Within r²SCAN, TiN (space group R3m, #160) is found to have a lightness in the CIE L*a*b* color space of 78, a CIELAB a* (+ red, − green) of -1, a colour coordinate b* of 21 and a C*$_{ab}$ of 22.
PtSb$_2$ (space group Pnnm, #58) was studied in r²SCAN, where its interband contribution to ε$_2$ at 3 eV equals 24 and its interband contribution to ε$_2$ at 5 eV equals 8.6.
Within r2SCAN+rVV10, C$_{12}$H$_{16}$Br$_2$O$_2$ (space group P-1, #2) is found to have an E(VB) − E(VB−1) of 0.01 eV.
Within r2SCAN+rVV10, Y$_6$ZnTe$_3$Se$_2$ (space group C2/m, #12) is found to have an interband contribution to ε$_2$ at 3 eV of 5.5 and an interband contribution to ε$_2$ at 5 eV of 7.8.
Sc$_2$Zn$_{15}$Ga$_2$ (space group R-3m, #166) was studied in r²SCAN, where its lightness in the CIE L*a*b* color space equals 83, its CIELAB a* (+ red, − green) equals 1, its colour coordinate b* equals -5 and its C*$_{ab}$ equals 5.
Within r²SCAN, CuSb2S4 (space group Fd-3m) is found to have a plasma frequency of 1.80 eV, a Fermi velocity v$_F$ (rms) of 2.99 ×10⁵ m/s and a ρλ of 51.6 ×10⁻¹⁶ Ω m².
Within r²SCAN, Hf$_2$ZrN$_2$ (space group R-3m, #166) (remark: metallic, and in good metals electrons carry most of the heat) is found to have an electronic part of the thermal conductivity at room temperature derived from the electrical resistivity via the W–F law of 22 W/m-K, a K/G of 1.51, a longitudinal elastic wave velocity (v$_l$) of 6.02 km s⁻¹, a transverse sound velocity of 3.57 km s⁻¹, a Debye velocity of 3.95 km s⁻¹, a Debye characteristic temperature of 487 K and a κ$_{ph}$,min of 1.3 W/m-K.
Within r²SCAN, RbY(SeO$_4$)$_2$ (space group P-3, #147) is found to have an electron effective mass m* of 0.64 m_0.